With SevenNet-0 (machine-learned potential), we obtain for Y3IrNi2Al3 in P-62m a K_0 of 94 GPa.
With DFT-PBEsol, we obtain for La2PdAl2 in C2/m a K_0 of 58 GPa.
Calculations on Co2AgCu in R3m with DFT-PBEsol yield a K_0 of 175 GPa.
Calculations on ordered Al0.625In0.125Ga0.25Sb0.5As0.5 in #1 with SevenNet-l3i5+D3(BJ) (machine-learned potential) yield a K_0 of 59 GPa.